Ti-doped monoclinic ZrO2 (P21/c) with 6.25% of cation sites substituted, in-plane cell vectors of the polar phase's (001) plane scaled by -3% biaxial strain, own orientation of lowest energy, one special quasi-random Zr30Ti2O64 cell by DFT-PBEsol (remark: not checked against measurements) → energy referenced to the polar Pca21 film -48.0 meV per formula unit
HfO2, polar orthorhombic phase (Pca21), pinned to the (011) surface mesh of the polar phase at 0% biaxial strain, own lowest-energy film orientation by HSE06 on r2SCAN+rVV10 geometries (remark: not checked against measurements) → energy referenced to the polar Pca21 film 0.0 meV per formula unit
t-phase Hf0.5Zr0.5O2 (space group P42/nmc) with 6.25 cation% Ce, in-plane cell vectors of the polar phase's (111) plane scaled by 0% biaxial strain, own orientation of lowest energy, one special quasi-random Hf15Zr15Ce2O64 cell by DFT (LDA) (remark: the same calculation in r2SCAN+rVV10 missed its lab check) → energy referenced to the polar Pca21 film 26.0 meV per formula unit
antipolar orthorhombic (Pbca) Hf0.5Zr0.5O2 with Ga on 6.25% of the cation sites and compensating vacancies on 1.56% of the O sites, clamped to the polar phase's (001) plane at +2% biaxial strain, in its own lowest orientation, one quasi-random Hf15Zr15Ga2O63 cell by DFT (LDA) (remark: not checked against measurements) → energy referenced to the polar Pca21 film -11.5 meV per formula unit
polar orthorhombic (Pca21) Hf0.5Zr0.5O2 with Ti on 6.25% of the cation sites, in-plane cell vectors of the polar phase's (001) plane scaled by +2% biaxial strain, own orientation of lowest energy, one special quasi-random Hf15Zr15Ti2O64 cell by DFT (LDA) (remark: not checked against measurements) → energy referenced to the polar Pca21 film -11.1 meV per formula unit
ZrO2:Ca (3.12 cat%) in the monoclinic P21/c phase with compensating V_O on 1.56% of sites, in-plane cell vectors of the polar phase's (001) plane scaled by -2% biaxial strain, own orientation of lowest energy, one special quasi-random Zr31CaO63 cell by HSE06 on r2SCAN+rVV10 geometries (remark: not checked against measurements) → energy referenced to the polar Pca21 film -40.8 meV per formula unit
Al:HfO2 in the antipolar Pbca phase, 6.25 cation% Al, with compensating V_O on 1.56% of O sites, in-plane cell vectors of the polar phase's (001) plane scaled by 0% biaxial strain, own orientation of lowest energy, one special quasi-random Hf30Al2O63 cell by DFT-r2SCAN (remark: not checked against measurements) → energy referenced to the polar Pca21 film 5.4 meV per formula unit
Y:Hf0.5Zr0.5O2 in the antipolar Pbca phase, 6.25 cation% Y, with compensating V_O on 1.56% of O sites, in-plane cell vectors of the polar phase's (001) plane scaled by -2% biaxial strain, own orientation of lowest energy, one special quasi-random Hf15Zr15Y2O63 cell by HSE06 on r2SCAN+rVV10 geometries (remark: not checked against measurements) → energy referenced to the polar Pca21 film -40.2 meV per formula unit
monoclinic (P21/c) HfO2 with Ti on 6.25% of the cation sites, clamped to the polar phase's (111) plane at -3% biaxial strain, in its own lowest orientation, one quasi-random Hf30Ti2O64 cell by HSE06 on r2SCAN+rVV10 geometries (remark: not checked against measurements; the monoclinic phase is strongly distorted) → energy referenced to the polar Pca21 film -64.7 meV per formula unit
polar orthorhombic (Pca21) Hf0.5Zr0.5O2 with Gd on 6.25% of the cation sites and compensating vacancies on 1.56% of the O sites, clamped to the polar phase's (001) plane at 0% biaxial strain, in its own lowest orientation, one quasi-random Hf15Zr15Gd2O63 cell by DFT-PBEsol (remark: not checked against measurements) → energy referenced to the polar Pca21 film 0.0 meV per formula unit
HfO2:Mg (3.12 cat%) in the monoclinic P21/c phase with compensating V_O on 1.56% of sites, in-plane cell vectors of the polar phase's (001) plane scaled by 0% biaxial strain, own orientation of lowest energy, one special quasi-random Hf31MgO63 cell by DFT-PBEsol (remark: not checked against measurements) → energy referenced to the polar Pca21 film -53.3 meV per formula unit
tetragonal P42/nmc ZrO2 with Sc substituting 6.25% of the cation sites and charge-compensating vacancies on 1.56% of the O sites, in-plane cell vectors of the polar phase's (111) plane scaled by -2% biaxial strain, own orientation of lowest energy, one special quasi-random Zr30Sc2O63 cell by DFT (LDA) (remark: the same calculation in r2SCAN+rVV10 missed its lab check) → energy referenced to the polar Pca21 film -31.3 meV per formula unit
Sc:Hf0.5Zr0.5O2 in the antipolar Pbca phase, 6.25 cation% Sc, with compensating V_O on 1.56% of O sites, in-plane cell vectors of the polar phase's (001) plane scaled by +1% biaxial strain, own orientation of lowest energy, one special quasi-random Hf15Zr15Sc2O63 cell by DFT-r2SCAN (remark: not checked against measurements) → energy referenced to the polar Pca21 film -13.2 meV per formula unit
tetragonal (P42/nmc) HfO2 with Ca on 3.12% of the cation sites and compensating vacancies on 1.56% of the O sites, clamped to the polar phase's (111) plane at -1% biaxial strain, in its own lowest orientation, one quasi-random Hf31CaO63 cell by DFT-r2SCAN (remark: the same calculation in r2SCAN+rVV10 missed its lab check; the tetragonal cell is distorted, and is tetragonal only on average) → energy referenced to the polar Pca21 film 46.8 meV per formula unit
polar orthorhombic (Pca21) ZrO2 with Ge on 6.25% of the cation sites, in-plane cell vectors of the polar phase's (001) plane scaled by -2% biaxial strain, own orientation of lowest energy, one special quasi-random Zr30Ge2O64 cell by DFT (LDA) (remark: not checked against measurements) → energy referenced to the polar Pca21 film -14.2 meV per formula unit
Hf0.5Zr0.5O2:Ca (3.12 cat%) in the monoclinic P21/c phase with compensating V_O on 1.56% of sites, in-plane cell vectors of the polar phase's (111) plane scaled by -1% biaxial strain, own orientation of lowest energy, one special quasi-random Zr16Hf15CaO63 cell by DFT-r2SCAN (remark: not checked against measurements; the monoclinic phase is strongly distorted) → energy referenced to the polar Pca21 film 17.6 meV per formula unit
tetragonal (P42/nmc) HfO2 with Ba on 3.12% of the cation sites and compensating vacancies on 1.56% of the O sites, clamped to the polar phase's (001) plane at 0% biaxial strain, in its own lowest orientation, one quasi-random Hf31BaO63 cell by HSE06 on r2SCAN+rVV10 geometries (remark: the same calculation in r2SCAN+rVV10 missed its lab check; the tetragonal cell is distorted, and is tetragonal only on average) → energy referenced to the polar Pca21 film 68.8 meV per formula unit
m-Hf0.5Zr0.5O2 (P21/c), in-plane cell vectors of the polar phase's (111) plane scaled by +3% biaxial strain, own orientation of lowest energy, one special quasi-random Hf16Zr16O64 cell by HSE06 on r2SCAN+rVV10 geometries (remark: not checked against measurements) → energy referenced to the polar Pca21 film -48.8 meV per formula unit
tetragonal ZrO2 (P42/nmc), pinned to the (111) surface mesh of the polar phase at +1% biaxial strain, own lowest-energy film orientation by DFT-r2SCAN (remark: the same calculation in r2SCAN+rVV10 missed its lab check) → energy referenced to the polar Pca21 film 28.8 meV per formula unit
Hf0.5Zr0.5O2:Mg (3.12 cat%) in the monoclinic P21/c phase with compensating V_O on 1.56% of sites, in-plane cell vectors of the polar phase's (111) plane scaled by +1% biaxial strain, own orientation of lowest energy, one special quasi-random Zr16Hf15MgO63 cell by DFT (LDA) (remark: not checked against measurements) → energy referenced to the polar Pca21 film 23.0 meV per formula unit
polar orthorhombic (Pca21) ZrO2 with Ce on 6.25% of the cation sites, in-plane cell vectors of the polar phase's (111) plane scaled by 0% biaxial strain, own orientation of lowest energy, one special quasi-random Zr30Ce2O64 cell by DFT-PBEsol (remark: not checked against measurements) → energy referenced to the polar Pca21 film 0.0 meV per formula unit
Y:ZrO2 in the antipolar Pbca phase, 6.25 cation% Y, with compensating V_O on 1.56% of O sites, in-plane cell vectors of the polar phase's (111) plane scaled by 0% biaxial strain, own orientation of lowest energy, one special quasi-random Zr30Y2O63 cell by HSE06 on r2SCAN+rVV10 geometries (remark: not checked against measurements) → energy referenced to the polar Pca21 film -2.6 meV per formula unit
t-phase Hf0.5Zr0.5O2 (space group P42/nmc) with 6.25 cation% Si, in-plane cell vectors of the polar phase's (111) plane scaled by 0% biaxial strain, own orientation of lowest energy, one special quasi-random Hf15Zr15Si2O64 cell by DFT-r2SCAN (remark: the same calculation in r2SCAN+rVV10 missed its lab check; the tetragonal cell is distorted, and is tetragonal only on average) → energy referenced to the polar Pca21 film -18.5 meV per formula unit
non-polar orthorhombic (Pbcn) HfO2 with uncompensated vacancies on 1.56% of the O sites, lattice-matched to the (001) plane of the polar phase at -2% biaxial strain, in its own lowest-energy orientation, Hf32O63 supercell by r2SCAN+rVV10 (remark: not checked against measurements) → energy referenced to the polar Pca21 film 46.2 meV per formula unit
Ce-doped monoclinic HfO2 (P21/c) with 6.25% of cation sites substituted, in-plane cell vectors of the polar phase's (111) plane scaled by +1% biaxial strain, own orientation of lowest energy, one special quasi-random Hf30Ce2O64 cell by r2SCAN+rVV10 (remark: not checked against measurements; the monoclinic phase is strongly distorted) → energy referenced to the polar Pca21 film 51.8 meV per formula unit
Hf0.5Zr0.5O2 + 6.25 at.% Ge (cation basis), orthorhombic Pbca, antipolar, in-plane cell vectors of the polar phase's (001) plane scaled by -2% biaxial strain, own orientation of lowest energy, one special quasi-random Hf15Zr15Ge2O64 cell by HSE06 on r2SCAN+rVV10 geometries (remark: not checked against measurements) → energy referenced to the polar Pca21 film -3.0 meV per formula unit
tetragonal (P42/nmc) ZrO2 with Gd on 6.25% of the cation sites and compensating vacancies on 1.56% of the O sites, clamped to the polar phase's (001) plane at +2% biaxial strain, in its own lowest orientation, one quasi-random Zr30Gd2O63 cell by HSE06 on r2SCAN+rVV10 geometries (remark: the same calculation in r2SCAN+rVV10 missed its lab check; the tetragonal cell is distorted, and is tetragonal only on average) → energy referenced to the polar Pca21 film -9.0 meV per formula unit
antipolar orthorhombic (Pbca) ZrO2 with Al on 6.25% of the cation sites and compensating vacancies on 1.56% of the O sites, clamped to the polar phase's (111) plane at -1% biaxial strain, in its own lowest orientation, one quasi-random Zr30Al2O63 cell by DFT (LDA) (remark: not checked against measurements; the polar phase is strongly distorted) → energy referenced to the polar Pca21 film -0.7 meV per formula unit
Hf0.5Zr0.5O2:Al (6.25 cat%) in the monoclinic P21/c phase with compensating V_O on 1.56% of sites, in-plane cell vectors of the polar phase's (111) plane scaled by -1% biaxial strain, own orientation of lowest energy, one special quasi-random Hf15Zr15Al2O63 cell by HSE06 on r2SCAN+rVV10 geometries (remark: not checked against measurements; the monoclinic phase is strongly distorted) → energy referenced to the polar Pca21 film -22.1 meV per formula unit
antipolar orthorhombic (Pbca) ZrO2 with Ba on 3.12% of the cation sites and compensating vacancies on 1.56% of the O sites, clamped to the polar phase's (001) plane at -3% biaxial strain, in its own lowest orientation, one quasi-random Zr31BaO63 cell by DFT-PBEsol (remark: not checked against measurements) → energy referenced to the polar Pca21 film -78.7 meV per formula unit